Simulation summary

Na on W's site in free-standing monolayer 2H-WS2; HSE06 (remark: not checked against measurements); E_f (q = 0) relative to bcc Na and bcc W 5.82 eV
h-BN (monolayer, free-standing), defect: I_N; HSE06 (remark: a lower bound, as the guest's own compounds aren't counted; not checked against measurements); defect formation energy in the neutral charge state, B-rich limit, elemental solid I reference 3.29 eV; defect formation energy in the neutral charge state, N-rich limit, elemental solid I reference 5.96 eV
P substitutional at the Te site of freestanding single-layer 2H-MoTe2; rev-vdW-DF2 (remark: a lower bound, as the guest's own compounds aren't counted; not checked against measurements); E_f (q = 0), Mo-rich, μ_P from black P 0.29 eV; E_f (q = 0), Te-rich, μ_P from black P 0.56 eV
freestanding MoSi2N4 monolayer with one inner N atom replaced by Mo; r²SCAN+rVV10 (remark: not checked against measurements); formation energy when neutral (from bcc Mo and N2 gas) 7.45 eV
Pt-site Mo in free-standing 1T-PtSe2 single layer; rev-vdW-DF2 (remark: a lower bound, as the guest's own compounds aren't counted; not checked against measurements); defect formation energy in the neutral charge state, Pt-rich limit, bulk bcc Mo as the Mo reservoir 0.94 eV; defect formation energy in the neutral charge state, Se-rich limit, bulk bcc Mo as the Mo reservoir 0.06 eV
Y substitutional at the Se site of freestanding single-layer 2H-MoSe2; HSE06 (remark: not checked against measurements); formation energy when neutral (from hcp Y and solid Se) 1.29 eV
Hf on W's site beside an adatom of H in free-standing monolayer 2H-WSe2; rev-vdW-DF2 (remark: the same atoms are lower as another defect; a lower bound, as the guest's own compounds aren't counted; not checked against measurements); ΔEf(D⁰) for W-rich growth, with hcp Hf and H2 gas as the Hf and H reservoirs -0.27 eV; ΔEf(D⁰) for Se-rich growth, with hcp Hf and H2 gas as the Hf and H reservoirs -1.75 eV
Sn-site C in free-standing 1T-SnS2 single layer; rev-vdW-DF2 (remark: a lower bound, as the guest's own compounds aren't counted; not checked against measurements); E_f (q = 0), Sn-rich, μ_C from graphite 4.18 eV; E_f (q = 0), S-rich, μ_C from graphite 3.07 eV
S-site F in free-standing 1T-HfS2 single layer; HSE06 (remark: depends on the cell's size; a lower bound, as the guest's own compounds aren't counted; not checked against measurements); neutral dopant formation energy in Hf-rich conditions with F2(g) as the F reference -4.32 eV; neutral dopant formation energy in S-rich conditions with F2(g) as the F reference -1.66 eV
oxygen occupying one sulfur site in a single layer of 2H-MoS2 in vacuum with both in-plane lattice constants expanded by 2%; r²SCAN+rVV10 (remark: a lower bound, as the guest's own compounds aren't counted; not checked against measurements); neutral dopant formation energy in Mo-rich conditions with O2(g) as the O reference -2.44 eV; neutral dopant formation energy in S-rich conditions with O2(g) as the O reference -1.07 eV
substitutional Be on the In site in freestanding InSe monolayer; HSE06 (remark: a lower bound, as the guest's own compounds aren't counted; not checked against measurements); neutral defect formation energy under In-rich conditions, with μ_Be referenced to hcp Be 0.97 eV; neutral defect formation energy under Se-rich conditions, with μ_Be referenced to hcp Be -0.32 eV
Pt substituting for Pd in freestanding pentagonal-structured monolayer PdS2; r²SCAN+rVV10 (remark: a lower bound, as the guest's own compounds aren't counted; not checked against measurements); E^f(q = 0) at the S-rich limit, Pt chemical potential set by bulk fcc Pt -0.76 eV; E^f(q = 0) at the Pd-rich limit, Pt chemical potential set by bulk fcc Pt -0.12 eV
intralayer Ga interstitial in free-standing monolayer GaSe; HSE06 (remark: the same atoms are lower as another defect; not checked against measurements); formation energy for q = 0 with μ_Ga = E(bulk Ga) 2.81 eV; formation energy of the neutral defect under Ga-rich conditions 2.81 eV; formation energy of the neutral defect under Se-rich conditions 4.23 eV
substitutional In on the Ga site in freestanding GaS monolayer; HSE06 (remark: a lower bound, as the guest's own compounds aren't counted; not checked against measurements); defect formation energy in the neutral charge state, Ga-rich limit, elemental solid In reference 0.38 eV; defect formation energy in the neutral charge state, S-rich limit, elemental solid In reference -1.17 eV
S-site Se in free-standing 1T-ZrS2 single layer; r²SCAN+rVV10 (remark: not checked against measurements); q = 0 formation energy w.r.t. solid Se and α-S 0.36 eV
substitutional Sn on the Ga site in freestanding GaTe monolayer; rev-vdW-DF2 (remark: a lower bound, as the guest's own compounds aren't counted; not checked against measurements); neutral defect formation energy under Ga-rich conditions, with μ_Sn referenced to α-Sn 1.11 eV; neutral defect formation energy under Te-rich conditions, with μ_Sn referenced to α-Sn 0.54 eV
a vacancy of Ge in free-standing monolayer GeS (puckered); HSE06 (remark: not checked against measurements); formation energy when neutral (from diamond-structure Ge) 0.99 eV; formation energy of the neutral defect under Ge-rich conditions 0.99 eV; formation energy of the neutral defect under S-rich conditions 0.54 eV
monolayer puckered SnS (free-standing) containing Cl_S; r²SCAN+rVV10 (remark: depends on the cell's size; a carrier spreads over the cell; not checked against measurements); E_form (neutral) relative to the isolated Cl2 molecule and α-S 0.41 eV
an adatom of C on free-standing monolayer phosphorene; r²SCAN+rVV10 (remark: the same atoms are lower as another defect; not checked against measurements); formation energy when neutral (from graphite) 3.05 eV